Calculated properties

Within r²SCAN+rVV10, NF$_3$ on the bare TiN(100) surface (molecularly adsorbed at 0.86 per nm²) (remark: this method missed its lab check; the program warned about an electronic state; at best metastable, as a reacted form is lower in r2SCAN+rVV10) is found to have an adsorption energy (negative if bound) of -0.51 eV.
NH$_3$ adsorbed on the hydrogen-terminated Si$_{0.5}$Ge$_{0.5}$(100) surface with a (2×1) dimer reconstruction and a single H on each dimer atom (molecularly adsorbed at 0.82 per nm²) was studied in RPA@PBEsol//r²SCAN+rVV10 (remark: not checked against measurements; one random arrangement of the alloy), where its adsorption energy (negative if bound) equals -0.19 eV.